hexagonal TiPd₃(202̄1) (space group P6₃/mmc); DFT-LDA; surface energy: 2.28 J/m^2
famatinite Cu₃SbS₄(112); r2SCAN meta-GGA; surface energy: 0.33 J/m^2
orthorhombic FeNiGa₆(110) (space group Pmn2₁); r²SCAN+rVV10; surface energy: 1.20 J/m^2
monoclinic AcNi₂As₂(201) (space group P2₁/m), NM calculation; r2SCAN meta-GGA (remark: perhaps lowered by a distortion); surface energy: 1.00 J/m^2